GGA-PBEsol run on TaSrF7 (010) surface [P21/m], slab thickness = 10.8 Å finished: surface energy σ = 0.23 J/m²
vdW-DF3-opt2 run on TaZrSi (100) surface [P4/nmm], slab thickness = 5.7 Å (remark: doubtful: it includes the strain energy of another functional's geometry) finished: surface energy σ = 2.66 J/m²
r2SCAN meta-GGA run on L12 Ni3Ge [Pm-3m], (111) surface, 10.2 Å film finished: surface energy σ = 1.84 J/m²
r2SCAN meta-GGA run on Zn2HgS3 (110) surface [P21], slab thickness = 3.8 Å finished: surface energy σ = 0.30 J/m²
SevenNet-l3i5 (machine-learned potential) run on Hf4C2AsTe [P-6m2], (11-20) surface, 8.6 Å film finished: surface energy σ = 1.36 J/m²
PET-OMat-S (machine-learned potential) run on CoRhCaP2 (100) surface [I-4m2], slab thickness = 5.8 Å finished: surface energy σ = 1.10 J/m²
HSEsol run on GaZnMg (11-20) surface [P-6m2], slab thickness = 8.7 Å (remark: doubtful: it includes the strain energy of another functional's geometry) finished: surface energy σ = 0.95 J/m²
GGA-PBEsol run on AmP (americium phosphide) [Fm-3m], (110) surface plane, slab thickness = 11.9 Å finished: surface energy σ = 1.41 J/m²
MACE-MPA-0 (machine-learned potential) run on MoCoAs2 (10-10) surface [P63/mmc], slab thickness = 8.9 Å finished: surface energy σ = 1.33 J/m²
r2SCAN+rVV10 run on PbHfO3 (lead hafnate) [C2/m], (110) surface plane, slab thickness = 14.9 Å (remark: doubtful: it includes the strain energy of another functional's geometry) finished: surface energy σ = 0.82 J/m²
r2SCAN+SOC run on Ag7Pd2 (0001) surface [P-31m], slab thickness = 13.9 Å (remark: doubtful: it includes the strain energy of another functional's geometry) finished: surface energy σ = 0.94 J/m²
DFT-LDA run on Y2GeAs (010) surface [Cmcm], slab thickness = 11.1 Å (remark: doubtful: it includes the strain energy of another functional's geometry) finished: surface energy σ = 1.01 J/m²
GGA-PBEsol run on AgCuAu2Sn2 [Cmme], (010) surface, 6.6 Å film finished: surface energy σ = 0.74 J/m²
r2SCAN+rVV10 run on PbCuY (10-10) surface [P63mc], slab thickness = 3.9 Å (remark: doubtful: it includes the strain energy of another functional's geometry) finished: surface energy σ = 1.39 J/m²
HSE06 hybrid DFT run on GaCoFe (100) surface [I4mm], slab thickness = 4.3 Å (remark: doubtful: it includes the strain energy of another functional's geometry) finished: surface energy σ = 1.71 J/m²
GGA-PBEsol run on HgZn3S4 [P3m1], (11-20) surface, 9.6 Å film finished: surface energy σ = 0.36 J/m²
DFT-LDA run on Ni2BaGe (11-20) surface [R-3m], slab thickness = 8.2 Å (remark: doubtful: it includes the strain energy of another functional's geometry) finished: surface energy σ = 1.19 J/m²
optB88-vdW run on NbNi2Al [P4/mmm], (110) surface, 17.6 Å film (remark: doubtful: it includes the strain energy of another functional's geometry) finished: surface energy σ = 2.13 J/m²
HSE06 hybrid DFT run on AuMg2Sr (110) surface [Cmcm], slab thickness = 4.1 Å (remark: doubtful: it includes the strain energy of another functional's geometry) finished: surface energy σ = 0.67 J/m²
HSE06 hybrid DFT run on La6CSb2 (111) surface [Fm-3m], slab thickness = 17.3 Å (remark: doubtful: it includes the strain energy of another functional's geometry) finished: surface energy σ = 0.64 J/m²
MS-PBEl run on AuLaAs (11-20) surface [P3m1], slab thickness = 6.6 Å (remark: doubtful: it includes the strain energy of another functional's geometry) finished: surface energy σ = 0.83 J/m²
HSE06 hybrid DFT run on BaIn4Ge2 [P42/mnm], (001) surface, 6.7 Å film (remark: doubtful: it includes the strain energy of another functional's geometry) finished: surface energy σ = 0.42 J/m²
GGA-PBEsol run on NbSi2C3 [Imm2], (100) surface, 9.4 Å film finished: surface energy σ = 2.03 J/m²
MACE-MPA-0 (machine-learned potential) run on SnAuGd (10-10) surface [P63mc], slab thickness = 12.1 Å finished: surface energy σ = 1.09 J/m²
sX-LDA run on B2PSb (11-20) surface [R3m], slab thickness = 6.9 Å (remark: doubtful: it includes the strain energy of another functional's geometry) finished: surface energy σ = 1.36 J/m²
HSE06 hybrid DFT run on BiInO3 (bismuth indate) [Pna21], (100) surface plane, slab thickness = 8.9 Å finished: surface energy σ = 0.78 J/m²
r2SCAN+rVV10 run on ScY2Mg (110) surface [P4/mmm], slab thickness = 12.4 Å (remark: doubtful: it includes the strain energy of another functional's geometry) finished: surface energy σ = 1.14 J/m²
PET-OMat-S (machine-learned potential) run on Ga2PdIrSr (100) surface [P4/nmm], slab thickness = 6.5 Å finished: surface energy σ = 0.88 J/m²
r2SCAN+D3(BJ)-ATM run on Ca3Mg2In3 [Immm], (010) surface, 7.4 Å film (remark: doubtful: it includes the strain energy of another functional's geometry) finished: surface energy σ = 0.77 J/m²
HSE06 hybrid DFT run on Lu2O3 (lutetium oxide) [R-3c], (0001) surface plane, slab thickness = 9.8 Å finished: surface energy σ = 1.65 J/m²
r2SCAN meta-GGA run on Hg2MgTe3 (100) surface [Cmc21], slab thickness = 13.7 Å finished: surface energy σ = 0.12 J/m²
MACE-MPA-0 (machine-learned potential) run on RuMgO4 (001) surface [P2/c], slab thickness = 7.6 Å finished: surface energy σ = 0.75 J/m²